Computed values

We ran r2SCAN+rVV10 on Ba1 Bi2 O12 Te2 (P-3) and found that its magnetic moment per atom is 0.00 Bohr magnetons per atom.